Simulation summary

Q: What does r2SCAN+rVV10 give for tetragonal LaCs3I6 [P42/m]?
A: The elastic shear modulus is 7 GPa and the Young's modulus E is 17 GPa.

Task: estimate the r²SCAN result for NaMgSCl7 [R3].
Answer: net magnetic moment μ 0.00 μB/atom

Task: estimate the PBE0 result for rhombohedral InF3 [R-3c].
Answer: net magnetic moment μ 0.00 μB/atom

Task: estimate the r2SCAN+rVV10 result for HgZn2Cl6 [C222].
Answer: calculated VBM–CBM gap 3.16 eV

Q: What does r²SCAN give for D03-ordered BeFe3?
A: The formation enthalpy is 0.01 eV atom⁻¹.

Task: estimate the r2SCAN+rVV10 result for monoclinic RbGeClF2 [P21/m].
Answer: net magnetic moment μ 0.00 μB/atom

Q: What does GGA-PBEsol give for rhombohedral RhLi3Ge [R3m]?
A: The ρ is 4.75 g/cc and the total DOS at the Fermi energy is 0.35 per eV per atom.

Q: What does r2SCAN+rVV10 give for RbPbSb [Imm2]?
A: The formation enthalpy is -0.40 eV atom⁻¹.